hybrid DFT (HSE06) run on Pb5HgS6 (C2/m), (001) in-plane biaxial strain of +1.6% finished: longest distance from Pb to its first shell of neighbours = 3.197 Å, strain normal to the (001) plane = -1.650 %
hybrid DFT (HSE06) run on PbTi2SnO6 (Amm2) finished: longest distance from Pb to its first shell of neighbours = 2.706 Å
DFT (r2SCAN) run on PbNb6S16 (Amm2), at 2 GPa finished: longest distance from Pb to its first shell of neighbours = 3.194 Å, change in volume = -4.127 %